Computed values

Ta3WNi2N [Fd-3m], (211) surface, no spin | DFT (PBEsol) | surface energy: 3.24 J/m2
TiO2(001) surface [No. 11] | r2SCAN meta-GGA | surface energy: 0.65 J/m2 [observed: TiO2 (rutile, P42/mnm): mean surface energy 2.2 J/m² (anhydrous surface)]
Al2SiTe(102) surface [No. 122] | r2SCAN+rVV10 | surface energy: 0.88 J/m2
RbIrGa4Ge2(001) surface [No. 123] | r2SCAN meta-GGA | surface energy: 0.40 J/m2
KTh2(PO4)3(20-1) surface [No. 15] | r2SCAN meta-GGA | surface energy: 0.54 J/m2
Sr2LaAl2O7(001) surface [No. 139] | r2SCAN meta-GGA | surface energy: 0.70 J/m2
CsGa4O(OH)3F8(10-2) surface [No. 6] | r2SCAN meta-GGA (remark: perhaps lowered by a distortion) | surface energy: 0.67 J/m2
MgCdSi2As4 [I-4], (110) surface | r2SCAN+rVV10 | surface energy: 0.81 J/m2